## Ti3WO8 (space group P2/m, no. 10)
DFT (PBEsol) results
bulk modulus K: 238 GPa